Simulation summary

With hybrid DFT (HSE06), we obtain for CsK3S4 (P-3m1) a calculated direct band gap of 2.57 eV.